Computed values

Compound  Symmetry  Functional  Energy of mixing from InP and AlP in the P63mc structure [meV/atom]
monoclinic AlInP2  No. 8  GFN1-xTB (tight binding)  -200.3